crystal & symmetry & system & method & remark & common logarithm of the vacancy content per matrix atom that puts half of the O in O–vacancy complexes at 100 °C & common logarithm of the vacancy content per matrix atom that puts half of the O in O–vacancy complexes at 400 °C & common logarithm of the vacancy content per matrix atom that puts half of the O in O–vacancy complexes at 800 °C \\
\hline
PtAl$_{2}$ & No. 225 & one O atom captured by the Al monovacancy & r2SCAN+rVV10 on rescaled r2SCAN geometries & not checked against measurements; the lowest interstitial has a host atom off its site, which may take a high barrier to reach; in the undisturbed crystal it would dissolve less, bind to vacancies more strongly and perhaps move faster & -4.4 & -2.3 & -1.3 \\
VSi2 & P6222 & O trapped at a vacancy of V & r2SCAN+rVV10 on rescaled r2SCAN geometries & not checked against measurements & -25.9 & -14.6 & -9.3 \\
MoN & No. 62 & one O atom captured by the N monovacancy & RPBE on rescaled r2SCAN geometries & not checked against measurements; the lowest interstitial has a host atom off its site, which may take a high barrier to reach; in the undisturbed crystal it would dissolve less, bind to vacancies much more strongly and perhaps move faster & -50.8 & -28.2 & -17.6 \\